Simulation summary

Calculations on the (110) surface of Ta$_{2}$W$_{2}$VC$_{5}$ [No. 139] (4.4 Å thick layer) with PET-OMAD-S (machine-learned potential) yield a surface energy σ of 1.4 J/m2.
With DFT-HSE06, we obtain for the (10-10) surface of TaWN [P31m] (4.5 Å film) (remark: doubtful: it includes the strain energy of another functional's geometry) a surface energy σ of 2.8 J/m2.
With DFT-HSE06, we obtain for the (11$\bar{2}$0) surface of ordered Ba$_{0.5}$Ca$_{0.5}$S [No. 194] (8.3 Å thick layer) a surface energy σ of 0.7 J/m2.
Calculations on the (110) surface of InSn [No. 141] (5.1 Å thick layer) with BEEF-vdW (remark: doubtful: it includes the strain energy of another functional's geometry) yield a surface energy σ of 0.3 J/m2.
Calculations on the (110) surface of Mg$_{2}$Sc$_{3}$Cu [No. 123] (9.2 Å thick layer) with DFT-PBEsol yield a surface energy σ of 1.2 J/m2.
With DFT-HSE06, we obtain for the (100) surface of ordered W$_{0.75}$Mo$_{0.25}$ [No. 129] (6.3 Å thick layer) (remark: doubtful: it includes the strain energy of another functional's geometry) a surface energy σ of 4.3 J/m2.
With DFT-PBEsol, we obtain for the (10$\bar{1}$0) surface of NbAu$_{2}$ [No. 191] (4.0 Å thick layer) a surface energy σ of 2.0 J/m2.
With rMS-RPBEl, we obtain for the (11$\bar{2}$0) surface of SrCaRhGa [No. 160] (10.6 Å thick layer) (remark: doubtful: it includes the strain energy of another functional's geometry) a surface energy σ of 0.7 J/m2.
With MS-PBEl, we obtain for the (10$\bar{1}$0) surface of La$_{2}$Fe$_{3}$ [No. 164] (3.5 Å thick layer) (remark: doubtful: it includes the strain energy of another functional's geometry) a surface energy σ of 1.2 J/m2.
With DFT-r2SCAN, we obtain for the (110) surface of Sc$_{5}$IrIn$_{4}$ [No. 123] (8.9 Å thick layer) a surface energy σ of 1.2 J/m2.
Calculations on the (110) surface of TiNiAg [No. 107] (6.7 Å thick layer) with MACE-MPA-0 (machine-learned potential) yield a surface energy σ of 1.4 J/m2.
With DFT-PBEsol, we obtain for the (110) surface of Nb3Rh [Fm-3m] (6.8 Å film) a surface energy σ of 2.6 J/m2.
With DFT (LDA), we obtain for the (110) surface of SnPo [No. 216] (12.7 Å thick layer) (remark: doubtful: the cells may differ in a second way, such as a distortion that only some of them made, so their differences needn't come from the stated change) a surface energy σ of 0.1 J/m2.
Calculations on the (101) surface of Nb3B2 [P4/mbm] (4.3 Å film) with HISS (remark: doubtful: it includes the strain energy of another functional's geometry) yield a surface energy σ of 3.8 J/m2.
Calculations on the (010) surface of KCl$_{2}$ [No. 12] (6.5 Å thick layer) with DFT-r2SCAN yield a surface energy σ of 0.3 J/m2.
With rev-vdW-DF2, we obtain for the (100) surface of Zr$_{2}$Rh$_{2}$Au [No. 127] (3.7 Å thick layer) (remark: doubtful: it includes the strain energy of another functional's geometry) a surface energy σ of 2.0 J/m2.
Calculations on the (001) surface of FeSb$_{2}$ [No. 58] (6.2 Å thick layer) with CHGNet 0.3.0 (machine-learned potential) yield a surface energy σ of 0.5 J/m2.
With SOGGA, we obtain for the (010) surface of SrAu$_{2}$SnSe$_{4}$ [No. 23] (19.7 Å thick layer) (remark: doubtful: it includes the strain energy of another functional's geometry) a surface energy σ of 0.4 J/m2.
Calculations on the (100) surface of Ni$_{6}$SnTe$_{2}$ [No. 107] (5.6 Å thick layer) with DFT-r2SCAN yield a surface energy σ of 1.2 J/m2.
With DFT-r2SCAN, we obtain for the (110) surface of InGa2AlSe6 [C2/c] (8.4 Å film) a surface energy σ of 0.3 J/m2.
Calculations on the (001) surface of TiNb$_{2}$Ru$_{6}$Al$_{3}$ [No. 71] (19.4 Å thick layer) with HSE12s (remark: doubtful: it includes the strain energy of another functional's geometry) yield a surface energy σ of 2.9 J/m2.
With DFT-HSE06, we obtain for the (100) surface of LaNb2Al4 [I4/mmm] (10.5 Å film) (remark: doubtful: it includes the strain energy of another functional's geometry) a surface energy σ of 1.7 J/m2.
Calculations on the (11$\bar{2}$0) surface of ScPtSn [No. 186] (9.0 Å thick layer) with rev-vdW-DF2 (remark: doubtful: it includes the strain energy of another functional's geometry) yield a surface energy σ of 1.5 J/m2.
With HISS, we obtain for the (100) surface of ordered InAs$_{0.5}$Sb$_{0.5}$ [No. 129] (11.3 Å thick layer) (remark: doubtful: it includes the strain energy of another functional's geometry) a surface energy σ of 0.4 J/m2.